Li5Ga4 (P-3m1): theory against experiment

Density: lab: 3.8 g/cm³ (trigonal, X-ray diffraction) | calculated: r2SCAN+rVV10 3.96 g/cm³; r2SCAN 3.91 g/cm³
Lattice constant c: lab: 8.257 Å (trigonal, X-ray diffraction) | calculated: r2SCAN 8.23 Å
Lattice constant a: lab: 4.375 Å (trigonal, X-ray diffraction) | calculated: r2SCAN 4.318 Å